First-principles data

## Zn atom occupying an Ta site in amorphous TaB2, avg. over sites
r²SCAN results
remark: not checked against measurements; a learned potential made the glass; only 1 site gave a value; sites were chosen for an easy hop of the host's atom
activation energy offset from tantalum self-diffusion by vacancy hopping (migration energy difference minus vacancy binding energy): -2.07 eV